Calculated properties

At the SCAN level, the (010) surface of MgZn2S3 (Cm) (5.7 Å film) shows a calculated E$_g$ (direct) of 3.180 eV.
According to r2SCAN, Sc2BiO4Br (P4/mmm) has a calculated E$_g$ (direct) of 2.718 eV.